First-principles data

Q: What does PBEsol on rescaled r2SCAN geometries give for an unsupported (110) film with a thickness of 1.1 nm, made of Os2Al3 (#139) (at 300 K, for charge transport in the [1-1-1] direction in a slab of 5 atomic planes) (remark: not checked against measurements)?
A: The ballistic conductance per width (Fermi level shifted by -0.2 eV) is 6.40 G₀/nm, the ballistic conductance per width (Fermi level shifted by -0.1 eV) is 7.34 G₀/nm, the ballistic conductance per width (Fermi level shifted by +0.1 eV) is 5.75 G₀/nm and the ballistic conductance per width (Fermi level shifted by +0.2 eV) is 5.10 G₀/nm.

Task: estimate the r2SCAN on r2SCAN+rVV10 geometries result for intact adsorbed AlMe2(OiPr) on β-Si3N4(0001) with 6.0 OH and 6.0 NH per nm² (coverage 0.67 per nm²) (remark: the surface is metastable, as it has a lower form).
Answer: shift of the vacuum level by the adsorbate (relative to the adsorbate-free surface) -0.24 eV

Task: estimate the r2SCAN+rVV10 result for the reaction 1/2 O2(g) → O(surface) on diamond(111), with one H on each top C atom, after adsorbing 1.1 O per nm² (in-plane supercell area: 0.88 nm2) (remark: this method missed its lab check on metals).
Answer: mean reaction energy (from zero up to this coverage) -1.65 eV

Task: estimate the r2SCAN+rVV10 result for the (100) surface of Si0.5Ge0.5, reconstructed p(2×2) with buckled dimers and initially bare, after adsorbing 8.2 H per square nanometre (in-plane supercell area: 1.23 nm2) (remark: a rebuilt layer, which a real surface needn't reach; one random arrangement of the alloy).
Answer: mean Bader charge before the modification (surface Ge bonded to 1 H of the added atoms) 0.03 e, mean Bader charge after the modification (surface Ge bonded to 1 H of the added atoms) 0.15 e, mean length of the intact back bonds to Ge, Si before the modification (surface Ge bonded to 1 H of the added atoms) 2.489 Å and mean length of the intact back bonds to Ge, Si after the modification (surface Ge bonded to 1 H of the added atoms) 2.434 Å

Task: estimate the r2SCAN on HSE06 geometries result for F on O's site next to interstitial H in ZrSiO4 (I41/amd) (charge +1, spin 1/2, about C1 symmetry) (remark: this charge is never the stable one).
Answer: net spin on all the F atoms 0.03 electrons, net spin on all the H atoms 0.01 electrons, net spin on all the O atoms 0.18 electrons, net spin on all the Si atoms 0.02 electrons and net spin on all the Zr atoms 0.76 electrons

Task: estimate the PBE0-D3(BJ)/SMD//B3LYP-D4 result for NH3-promoted Si–N hydrolysis of the silicon nitride model cluster Si(OH)3-NHSi(OH)3 in water (3 extra explicit H2O, [etchant] = 1 M, associative alternative to the lowest pathway found) (remark: this method missed its lab check; ωB97M-V's Si-N barriers are far below those from measured etch rates).
Answer: Gibbs energy barrier at 25 °C (largest rise from the reactants or any minimum reached first) 59.3 kJ/mol

Task: estimate the DD-r2SCAN result for a defect pair of a substitutional gold dopant and a substitutional bismuth dopant in Si-I (spin magnetic moments of 0 and 1 μB in charge states 0 and -1, respectively) (remark: the spin is unsure).
Answer: mass-weighted displacement ΔQ between the charge states (0/-1) 2.15 amu^½ Å and largest displacement of an atom between the charge states (0/-1) 0.09 Å

Task: estimate the rev-vdW-DF2 result for an ordered monolayer of the phosphonic acid C18H39O3P (R-PO(OH)2 → RPO3H* + H*, R = octadecyl, H* on a surface anion) on bare AlN(10-10) (4.32 molecules per nm², 2 per cell) (remark: this kind of calculation missed its lab check; protons moved, so the layer isn't quite the equation's product; the molecules pull a cation off the surface, and may etch it).
Answer: monolayer thickness (from the uncoated surface's top atom to the molecules', not counting H) 20.2 Å

Q: What does binary-encounter-Bethe (BEB) theory on G0W0 levels//ωB97X-D3(BJ) give for gaseous Ru(CO)3(CNMe) (name: tricarbonyl(methyl isocyanide)ruthenium) (remark: not checked against measurements)?
A: The total electron-impact ionization cross section at 8 eV is 0.192 Å², the total electron-impact ionization cross section at 10 eV is 1.23 Å², the total electron-impact ionization cross section at 12 eV is 2.38 Å², the total electron-impact ionization cross section at 15 eV is 4.13 Å², the total electron-impact ionization cross section at 20 eV is 8.56 Å² and the total electron-impact ionization cross section at 30 eV is 15.3 Å².

Q: What does LC-ωPBE-D3(BJ)/SMD//B3LYP-D4 give for the aqueous cleavage of the Ti-O bond of Ti(OH)3-OTi(OH)3 (a cluster model of TiO2) by H2O2 (keeping its O-O bond) (3 further explicit waters, etchant at 1 mol/L, an alternative to the lowest path found, a path on which the metal first binds the new group) (remark: this method missed its lab check; the metal has fewer neighbors than in many solids, so may react far more easily than its film; the metal may hold too few waters; ωB97M-V's barriers on metals are below measured ones; forms with a further bridge, which can be much lower, were left out)?
A: The Gibbs energy barrier at 25 °C (largest rise from the reactants or any minimum reached first) is 44.0 kJ/mol.

Task: estimate the r2SCAN+rVV10 on rev-vdW-DF2 geometries result for an ordered monolayer of the carboxylic acid C7HF5O2 (R-COOH → RCOO* + H*, R = pentafluorophenyl, H* on a surface anion) on bare rutile SnO2(110) (packing density 2.33 molecules/nm², 1 per supercell) (remark: not checked against measurements; sensitive to the slab's thickness).
Answer: reaction energy per molecule (from the uncoated surface and the gas, negative if favourable) -3.23 eV

Q: What does DFT-r2SCAN give for NiAl (CsCl prototype), Σ3 (111)[1-10] symmetric tilt grain boundary, Mg on Al site (solute swapped for an Al atom 1.8 Å from the plane of the boundary, one per 0.57 nm² of boundary area) (remark: not checked against measurements)?
A: The segregation energy from a substitutional site in bulk NiAl (negative if bound) is -0.15 eV.

Task: estimate the DFT-r2SCAN result for an O atom (bonded to 4 In; 3.87 Å from the defect) at interstitial H (charge +1; as a hydroxyl; nearest metals In at 2.7 Å, Zn at 2.7 Å, In at 2.8 Å, In at 2.9 Å and In at 3.2 Å) in a-In-Zn-O (cation ratio In:Zn = 5:1) (remark: such values missed their lab check; a learned potential made the glass; includes a lasting rearrangement of the glass).
Answer: quadrupole coupling C_Q of ¹⁷O 1.96 MHz and field-gradient asymmetry η 0.46

Q: What does DFT-HSE06 give for a hafnium-on-magnesium substitution in rock-salt MgO (0 charge state, total spin 1, close to C2h)?
A: The net spin on all the Hf atoms is 1.12 electrons, the net spin on all the Mg atoms is 0.29 electrons and the net spin on all the O atoms is 0.59 electrons.

Task: estimate the HSE06-D3(BJ) on r2SCAN+rVV10 geometries result for an antiparallel bilayer of Bi2Se3 sliding from AbCaB CbAcB to AbCaB AcBaC stacking (stacking sequence read from the bottom up, capital letters denote anions) (remark: not checked against measurements; rough at this method's coarser settings).
Answer: change in the electrostatic potential step (vacuum above minus below) -11.3 mV and switchable 2D polarization (half the magnitude of the change in the vertical dipole per area) 0.050 pC/m

Q: What does binary-encounter-Bethe (BEB) theory on G0W0 levels//ωB97X-D3(BJ) give for gaseous Mg(OAc) (name: (acetato)magnesium) (remark: this method missed its lab check)?
A: The peak total electron-impact ionization cross section is 10.6 Å².

Task: estimate the PBEsol on HSE06 geometries result for an osmium-on-gallium substitution in InGaZnO4 (#10) (Ga and Zn ordered in rows, charge 0, spin 3/2, about Cs symmetry, nucleus: Ga with 5 O at 1.92 to 2.00 Å, 3.19 Å from the atom with the most spin) (remark: the isotropic part lacks core polarization).
Answer: isotropic ⁶⁹Ga hyperfine coupling a -32.8 MHz and axial ⁶⁹Ga hyperfine coupling b (A∥ = a + 2b) 0.36 MHz

Task: estimate the r2SCAN+rVV10 result for a free-standing (101) film of 8 cation layers cut from polar orthorhombic (Pca21) Hf0.5Zr0.5O2 (polar axis c, Hf and Zr in alternate planes, with 3 HF taken up on each face per 37 Å² cell) (remark: not checked against measurements; it may have no barrier to the lower form; only metastable).
Answer: mean bond length of F bound to 1 cation (at the polarization's negative face) 1.97 Å, mean Bader charge of F bound to 1 cation (at the polarization's negative face) -0.73 e, mean bond length of F bound to 2 cations (at the polarization's negative face) 2.17 Å, mean Bader charge of F bound to 2 cations (at the polarization's negative face) -0.78 e, mean bond length of O bound to 3 cations (at the polarization's negative face) 2.09 Å and mean Bader charge of O bound to 3 cations (at the polarization's negative face) -1.30 e

Task: estimate the DFT-PBEsol result for PtAl2 (#225) (fluorite structure, uniaxial compression along [110], other stress components relaxed) (remark: past the first instability in r2SCAN).
Answer: true compressive stress (at 6% compressive strain) 3.63 GPa, true compressive stress (at 6.6% compressive strain) 3.70 GPa, true compressive stress (at 7% compressive strain) 3.69 GPa, true compressive stress (at 7.5% compressive strain) 3.56 GPa and true compressive stress (at 8% compressive strain) 3.40 GPa

Task: estimate the rev-vdW-DF2 result for an ordered monolayer of the thiol C6H6S (R-SH → RS* + ½ H2, R = phenyl) on bare Ti(0001) (4.49 molecules per nm², 2 per cell) (remark: r2SCAN+rVV10's magnetism here may be an artefact; a ring has leant over, and binds through its carbons; without spin, though the layer may be magnetic).
Answer: mean number of bonds to the surface 12 per molecule, mean bond length from the molecule's C to the surface's Ti 2.38 Å and mean bond length from the molecule's S to the surface's Ti 2.48 Å

Q: What does HSE06 on r2SCAN geometries give for an H atom (of a hydroxyl; nearest O at 0.978 and 2.09 Å; its O has In at 2.19 Å (which has 5 O), In at 2.28 Å (6 O), In at 2.32 Å (5 O)) at interstitial H (charge -1; as a hydroxyl; nearest metals In at 2.4 Å, In at 2.7 Å, In at 2.7 Å, In at 3.3 Å and In at 3.4 Å) in a-In-Zn-O (cation ratio In:Zn = 2:1) (remark: such values missed their lab check, which had only other elements; a learned potential made the glass; it may ionize in a larger cell; metals trap two of the electrons, and in HSE06 such forms are almost never as stable as charge +1)?
A: The quadrupole coupling C_Q of ²H is 0.265 MHz and the field-gradient asymmetry η is 0.04.

Q: What does r2SCAN on r2SCAN+rVV10 geometries give for a surface Si atom (bonded to O and 2 C; 1.4 Å below the adsorbate-free surface's top heavy atom) beside reacted atomic H (turned into CH4 (with CH3 from the slab, with no bond to the surface)) on α-cristobalite SiO2(101) surface with 2.4 OSi(CH3)3 and 2.4 OH groups per nm² (at a coverage of 0.61/nm²) (remark: one of several forms of this termination; other products may be lower)?
A: The Bader charge of Si (ground state) is 2.19 e, the Bader charge of Si (with the core hole, counting its charge) is 1.79 e, the local spin moment of Si (ground state) is 0.29 μB and the local spin moment of Si (with the core hole) is 0.37 μB.

Q: What does r2SCAN with semicore states give for an O atom (bonded to 3 In and 1 Ga at 2.10 to 2.36 Å) in a-In-Ga-O (cation ratio In:Ga = 2:1) (defect-free quenched configuration #4) (remark: such values missed their lab check; a learned potential made the glass)?
A: The quadrupole coupling C_Q of ¹⁷O is 2.92 MHz.

Q: What does RPBE//rev-vdW-DF2 give for the reaction Al(CH3)2Cl* → Al(CH3)2* + Cl* on Al/Rh-terminated RhAl(110) precovered with 7.9 CH3 per nm² (1.01 nm² cell) (remark: the saddle has no imaginary mode on a rigid slab; the layer rearranges into a higher form than its reference, and a lower one may exist)?
A: The energy of the transition state relative to the gas-phase reactant is 3.75 eV.